Calculated properties

* Fe4Ni(110) surface in I4/m, No. 87, 8.9 Å thick: r²SCAN magnetic moment 2.47 μB per atom
* ordered NbBr2.5Cl1.5 in Cm, No. 8: r2SCAN+D3(BJ)-ATM energy of mixing from NbCl4 and NbBr4 in the C2/m structure 13.86 meV/atom
* beta-NaFeO2-type magnesium silicon nitride, neutral nitrogen-site vacancy (site 1 of 2), 32-atom supercell: PBE net spin moment of the cell 0.999 μB, largest spin moment on one atom 0.140 μB
* scandium aluminate (ScAlO3) in C2/m, No. 12, (001) surface, 11.5 Å thick: SevenNet-0 (machine-learned potential) surface energy 1.48 J/m²
* Sr3Nb2TiO9 in P-3m1, No. 164, neutral niobium-site vacancy, 30-atom cell, chemical potentials of the pure elements: PBE (remark: doubtful: it includes the strain energy of another functional's geometry) formation energy 5.54 eV
* Ga2Al3As3Sb2 in Cm, No. 8: PBE lowest optical phonon at the zone centre (negative if imaginary) 55.85 cm⁻¹
* inverse spinel zinc orthostannate in Imma, No. 74, antimony replacing tin, on 1 of 4 sublattice sites: PBE lattice constant a 6.125 Å, lattice constant b 6.353 Å, lattice constant c 8.843 Å, mean distance from the doped site to its 6 nearest neighbours 2.078 Å, change in volume per atom 1.271 %
* SnGe7 in Cm, As substituting for Sn, 1 in 4: optB86b-vdW (remark: doubtful: it includes the strain energy of another functional's geometry) substitution energy 0.17 eV
* copper(II) oxide (CuO), (101) slab, thickness t ≈ 8 Å: AM05 work function 5.36 eV
* FeCoNi(100) surface in I4mm, No. 107, 3.7 Å thick: WC density of states within about 0.2 eV of the Fermi level 1.173 states/eV per atom, spin polarisation near the Fermi level -73.10 %, largest spin moment on one atom 2.991 μB
* Y4Sc2AlInN8 in P1, No. 1: PBE computed band gap 0.97 eV
* ordered RhSi0.5Ge0.5(010) surface in Pmc21, No. 26, 12.9 Å thick: PBEsol density of states within about 0.2 eV of the Fermi level 0.343 states/eV per atom
* PdSn in Pnma, (100) surface, 12.3 Å film: rev-vdW-DF2 surface energy 1.27 J/m²
* InGaPSb in P3m1, No. 156: SevenNet-l3i5 (machine-learned potential) formation energy -0.10 eV per atom
* TiCo(110) surface in Pm-3m, No. 221, 16.6 Å thick: MEAM (force field) surface energy 2.78 J/m²
* Hf3CN2 in C2/c, F substituting for N (site 1 of 2), 1 in 12: r2SCAN+D3(BJ)-ATM (remark: doubtful: it includes the strain energy of another functional's geometry) substitution energy 0.72 eV